DFT results

* Sc$_{2}$O$_{2}$S (P$\bar{3}$m1): DFT-PBEsol static ε$_{r}$ 18.3
* Cd2SnSiP4 (I-4): DFT-PBEsol (remark: doubtful) static ε$_{r}$ 14.4
* Be$_{4}$S$_{3}$O (P$\bar{4}$3m): DFT-r2SCAN static ε$_{r}$ 8.5
* Ag$_{2}$InBS$_{4}$ (I$\bar{4}$): DFT-PBEsol (remark: doubtful) static ε$_{r}$ 11.1
* K2NaRhH6 (P-3m1): DFT-r2SCAN static ε$_{r}$ 5.6
* CdZnAl$_{4}$O$_{8}$ (R3m): DFT-PBEsol static ε$_{r}$ 10.5
* BiSbIn$_{2}$O$_{6}$ (Pmn2$_{1}$), +2% uniaxial deformation along [001]: DFT-r2SCAN static ε$_{r}$ 29.4
* Mg$_{4}$SiGeO$_{8}$ (I$\bar{4}$): DFT-PBEsol static ε$_{r}$ 10.5
* VNO5 (P4/nmm): PBEsol+U+D3(BJ)-ATM static ε$_{r}$ 26.7
* Sc$_{2}$ZnGeO$_{6}$ (R3), +1.8% shear deformation between [11$\bar{2}$0] and [1$\bar{1}$00]: DFT-r2SCAN static ε$_{r}$ 18.1
* Hf2ZrGeO8 (C222): DFT-r2SCAN static ε$_{r}$ 13.4
* Na3H2At (I4/mmm), +2% biaxial strain in the (001) plane, other dimensions held: DFT-r2SCAN static ε$_{r}$ 11.3
* BeZn4SeTe4 (Imm2): DFT-r2SCAN static ε$_{r}$ 10.0
* LaZrSbO$_{6}$ (P312): r2SCAN+D3(BJ)-ATM static ε$_{r}$ 17.8
* SrMg$_{2}$As$_{2}$O$_{8}$ (R$\bar{3}$): r2SCAN+D3(BJ) static ε$_{r}$ 13.4
* Cd2Zn3S4Se (I-4m2), on the lattice of Mg2Zn3S4Se: DFT-PBEsol static ε$_{r}$ 9.4
* BaSrPdPtH$_{8}$ (Cm): DFT-PBEsol static ε$_{r}$ 12.5
* CsH$_{2}$N (Cm), (100) in-plane biaxial strain of +1%: DFT-r2SCAN static ε$_{r}$ 20.5
* Be2Zn3SSe4 (R3m), at 6 GPa: DFT-PBEsol static ε$_{r}$ 8.5
* Rb$_{2}$LiIrCl$_{6}$ (I4/m): DFT-PBEsol static ε$_{r}$ 12.4
* NaRhSe$_{2}$ (R$\bar{3}$m), at the lattice parameters of NaRhS$_{2}$: DFT-PBEsol (remark: doubtful) static ε$_{r}$ 16.6
* Ba$_{3}$As$_{2}$P$_{4}$N$_{8}$O$_{6}$ (P$\bar{1}$), +2.4% uniaxial deformation along [001]: DFT-PBEsol static ε$_{r}$ 12.9
* CdAlSbSe (R3m): DFT-r2SCAN (remark: doubtful) static ε$_{r}$ 11.0
* BeZn$_{3}$Se$_{4}$ (Pm), (010) in-plane biaxial strain of +2.4%: DFT-PBEsol static ε$_{r}$ 9.9
* CaPb$_{4}$S$_{5}$ (I4/m): DFT-PBEsol (remark: doubtful) static ε$_{r}$ 63.7
* Cd$_{2}$SiS$_{4}$ (I$\bar{4}$2m), +2% uniaxial deformation along [100]: DFT-PBEsol static ε$_{r}$ 9.2
* SrHfO$_{3}$ (Cmcm), (001) plane strained biaxially by +2%, remaining dimensions unchanged: DFT-PBEsol static ε$_{r}$ 57.8 [measured: unstrained SrHfO3 (Pnma): static permittivity 31 (ceramic, at 1 MHz)]
* CuInSO (C2/m): r2SCAN+D3(BJ) (remark: doubtful) static ε$_{r}$ 10.0
* NaBeSb (P6$_{3}$/mmc): r2SCAN+D3(BJ) static ε$_{r}$ 12.4
* ScCd$_{2}$BiO$_{6}$ (R3): DFT-r2SCAN static ε$_{r}$ 18.3
* BaHN (I4mm): r2SCAN+D3(BJ) static ε$_{r}$ 17.1
* ZnGaAlS$_{2}$O$_{2}$ (C2): DFT-PBEsol static ε$_{r}$ 8.5